Simulation summary

Calculations on neutral magnesium on the zirconium site in MgCu2ZrC2 (space group P4/mmm, no. 123) (cell size N_atoms = 24) with r2SCAN yield an average DOS within approximately ±0.4 eV of the Fermi level of 0.401 states/eV per atom.
With PBEsol, we obtain for trigonal barium disilicide (space group P-3m1, no. 164) an average DOS within approximately ±0.4 eV of the Fermi level of 0.346 states/eV per atom.
Calculations on Ge7C (space group P-43m, no. 215) with r2SCAN yield an average DOS within approximately ±0.4 eV of the Fermi level of 0.077 states/eV per atom.
With PBEsol, we obtain for a germanium dopant on a gallium site in copper gallium sulfide (space group Pmn21, no. 31) (25% Ge doping) (remark: doubtful) an average DOS within approximately ±0.4 eV of the Fermi level of 0.209 states/eV per atom.
With LDA, we obtain for F substituting for H in BaGa2H2 (space group P-3m1) (1 in 12) an average DOS within approximately ±0.4 eV of the Fermi level of 0.071 states/eV per atom.
Calculations on MgZnHf4N6I2 (space group I4/mmm, no. 139) with r2SCAN (remark: doubtful) yield an average DOS within approximately ±0.4 eV of the Fermi level of 0.188 states/eV per atom.
Calculations on a 2D sheet of SnSTe with RPBE+D3 yield an average DOS within approximately ±0.4 eV of the Fermi level of 0.229 states/eV per atom.
Calculations on a neutral germanium vacancy (8-fold site) in MoGeSi (space group Pmn21, no. 31) (cell size N_atoms = 24) with r2SCAN yield an average DOS within approximately ±0.4 eV of the Fermi level of 0.344 states/eV per atom.
With LDA, we obtain for a neutral interstitial oxygen atom in FeB-type titanium monosilicide (space group Pnma, no. 62) (cell size N_atoms = 32) an average DOS within approximately ±0.4 eV of the Fermi level of 0.451 states/eV per atom.
With rev-vdW-DF2, we obtain for a chromium dopant on a platinum site (next to 2 S and 4 Se) in Pt2SSe3 (space group Pm, no. 6) (1 in every 8 substituted) an average DOS within approximately ±0.4 eV of the Fermi level of 0.217 states/eV per atom, a DOS spin polarization near E_F of 9.13 %, a net magnetic moment of the simulation cell (spin only) of 2.828 Bohr magnetons and a maximum spin magnetic moment on a single atom of 2.730 Bohr magnetons.
With PBE, we obtain for Zr6CN3 (space group R3, no. 146) an average DOS within approximately ±0.4 eV of the Fermi level of 0.546 states/eV per atom.
Calculations on N substituting for O (site 2 of 5) in HfWO5 (space group Pm) (10% N) with PBEsol (remark: doubtful) yield an average DOS within approximately ±0.4 eV of the Fermi level of 0.330 states/eV per atom.